DFT results

compound & space group & case & theory & remark & result \\
\hline
SiC & F-43m & Tl on Si's site at the antiphase boundary on (110), after sliding sideways from the ideal structure, charge -1 & PBEsol on r2SCAN geometries & not checked against measurements; the reference site may not be converged & ΔE_seg (site adjacent to the fault plane, nearest position, negative = segregation favored) -0.086 eV; minimum segregation energy among sites near the fault, negative if attractive -0.304 eV \\
Nb & Im-3m, No. 229 & Nb-site Mo at the energy barrier top for 1/2[1-11] shear on (110) & DFT (r2SCAN) & not checked against measurements & ΔE_seg (site adjacent to the fault plane, nearest position, negative = segregation favored) 0.211 eV; minimum segregation energy among sites near the fault, negative if attractive -0.003 eV; change in fault energy per 1% of sites, estimated for a dilute random solid solution 10.1 mJ/m² \\